{"compound": "TiAg2", "space_group": "P6/mmm", "system": "(10-11) surface plane, 4.5 Å thick", "method": "PBEsol", "electronic density of states near the Fermi level (within about 0.2 eV) [states/eV per atom]": 1.098}
{"compound": "Mg3PtAu2", "space_group": "P4/mmm", "system": "(1 0 1) surface plane, 9.1 Å thick", "method": "r²SCAN", "electronic density of states near the Fermi level (within about 0.2 eV) [states/eV per atom]": 0.336}